DFT results

When W2CrMoO12 in Imm2, orthorhombic is calculated with PBE+U (remark: doubtful: it includes the strain energy of another functional's geometry), the WMoO6–WCrO6 mixing energy (Imma endmembers as reference) is 8.459 meV atom⁻¹.